Computed values

Fe3Co4 (space group R3m), neutral vacancy on the Co sublattice (next to 4 Co and 4 Fe), 28-atom simulation cell, Co-rich chemical potentials by SevenNet-0 (machine-learned potential) -> E_f 1.20 eV
V5RuSi2 (space group P-4m2), neutral vacancy on the vanadium sublattice (site 2 of 2), 32-atom cell, chemical potentials of the pure elements by HSE06 (remark: doubtful: it includes the strain energy of another functional's geometry) -> E_f 3.49 eV
Nb2WSi3C6 (space group P3m1), neutral vacancy on the Si sublattice (site 1 of 3), 48-atom cell, chemical potentials of the pure elements by HSE06 (remark: doubtful: it includes the strain energy of another functional's geometry) -> E_f 6.19 eV
UIrSi3 (space group I4mm), neutral Si on the Ir site, 25-atom cell, chemical potentials of the pure elements by r2SCAN (remark: doubtful) -> E_f 4.01 eV
Ti3NbAl2C2 (space group P3m1), neutral Nb-on-Ti antisite (site 3 of 3), 32-atom cell, from the pure elements by r2SCAN -> E_f 0.13 eV
In3AlN2P2 (space group Amm2), neutral vacancy on the P sublattice, 32-atom cell, chemical potentials of the pure elements by PBEsol -> E_f 0.97 eV
MgScPd6 (space group P4/mmm), neutral Mg-on-Pd antisite (next to 8 Pd and 4 Sc), 32-atom cell, from the pure elements by r²SCAN+rVV10 -> E_f -0.39 eV
tellurium tetrabromide (space group P-1), neutral vacancy on the Te sublattice, 30-atom simulation cell, Br-rich chemical potentials by PBEsol+D3(BJ) (remark: doubtful: it includes the strain energy of another functional's geometry) -> E_f -0.78 eV
V13Cr3 (space group Amm2), neutral interstitial H atom, 32-atom simulation cell, Cr-rich chemical potentials by r2SCAN -> E_f -0.46 eV
InAl3As4 (space group P3m1), neutral vacancy on the Al sublattice (site 3 of 3), 32-atom cell, chemical potentials of the pure elements by PBEsol+D3 (remark: doubtful: it includes the strain energy of another functional's geometry) -> E_f 3.90 eV
La3FeGa3Ge2 (space group P31m), neutral La interstitial, 27-atom cell, from the pure elements by r²SCAN+rVV10 (remark: doubtful: it includes the strain energy of another functional's geometry) -> E_f 1.96 eV
Zn7Ga3 (space group P-1), neutral Zn on the Ga site (10-fold site), 30-atom simulation cell, Ga-rich chemical potentials by PBEsol -> E_f -0.12 eV
RbAuS2O8 (space group P-1), neutral Cu interstitial, 36-atom cell, from the pure elements by r2SCAN (remark: doubtful: the cell isn't fully relaxed) -> E_f 0.37 eV
Sr2Ir4InSb3 (space group P-4m2), neutral Ir vacancy (site 3 of 3), 40-atom cell, from the pure elements by r²SCAN-L (remark: doubtful: it includes the strain energy of another functional's geometry) -> E_f 0.39 eV
Ir2Cu3Al3 (space group P3m1), neutral vacancy on the Al sublattice (6-fold site), 32-atom cell, chemical potentials of the pure elements by PET-OMAD-S (machine-learned potential) -> E_f 1.79 eV
LiTiNO (space group Pmmn), neutral O vacancy, 32-atom cell, from the pure elements by HSE06 (remark: doubtful: it includes the strain energy of another functional's geometry) -> E_f 5.98 eV
UNi4Sn (space group F-43m), neutral Ni on the Sn site, 24-atom cell, chemical potentials of the pure elements by PET-OMat-S (machine-learned potential) -> E_f -0.79 eV
Nb2WCrC2 (space group P4mm), neutral C interstitial, 24-atom cell, chemical potentials of the pure elements by MS1 (remark: doubtful: it includes the strain energy of another functional's geometry) -> E_f 1.48 eV
NbMo2ReS8 (space group Imm2), neutral S interstitial, 24-atom cell, chemical potentials of the pure elements by r2SCAN (remark: doubtful: it includes the strain energy of another functional's geometry) -> E_f 2.81 eV
Cd2HgSe3 (space group Cm), neutral Se interstitial, 30-atom cell, chemical potentials of the pure elements by PET-OMat-S (machine-learned potential) -> E_f 1.32 eV
SiBiTe3, neutral Te on the Bi site in a sheet, 30-atom cell, chemical potentials of the pure elements by optB86b-vdW (remark: doubtful: it includes the strain energy of another functional's geometry) -> E_f 1.62 eV
Nb2Sn2S7Se (space group P3m1), neutral S on the Sn site (site 2 of 2), 36-atom cell, chemical potentials of the pure elements by vdW-DF2 (remark: doubtful: it includes the strain energy of another functional's geometry) -> E_f 1.41 eV
ZrTi2N3 (space group I4/mmm), neutral vacancy on the Ti sublattice, 30-atom cell, chemical potentials of the pure elements by PBEsol -> E_f 3.13 eV
HfTi3Al2C2 (space group P3m1), neutral Ti vacancy (site 1 of 3), 32-atom cell, from the pure elements by PBEsol -> E_f 6.10 eV
LaYPd5Ga2 (space group P4/mmm), neutral La on the Y site, 36-atom cell, chemical potentials of the pure elements by PET-OMat-S (machine-learned potential) -> E_f -0.12 eV
zinc oxide (space group Pbca), neutral Zn interstitial, 32-atom simulation cell, Zn-rich chemical potentials by PBEsol -> E_f 2.69 eV
Mo4S5SeTe2 (space group Pm), neutral vacancy on the S sublattice (site 2 of 5), 24-atom cell, chemical potentials of the pure elements by MACE-MPA-0+D3(BJ) (machine-learned potential) -> E_f 3.12 eV
CoNi3Cu4 (space group P4mm), neutral Cu-on-Co antisite, 32-atom cell, from the pure elements by r2SCAN -> E_f 0.00 eV
CdSnAsSb (space group I212121), neutral Cd on the Sb site, 32-atom cell, chemical potentials of the pure elements by r2SCAN -> E_f 1.18 eV
CuBiMo2O8 (space group P1), neutral Bi interstitial, 36-atom cell, chemical potentials of the pure elements by PBEsol -> E_f 2.02 eV
Au4CuInSn6 (space group R3), neutral Au vacancy (site 4 of 4), 24-atom cell, from the pure elements by r2SCAN -> E_f 0.67 eV
Ni3Bi2Se2 (space group I213), neutral vacancy on the Se sublattice, 28-atom cell, chemical potentials of the pure elements by HSE06 (remark: doubtful: it includes the strain energy of another functional's geometry) -> E_f 2.46 eV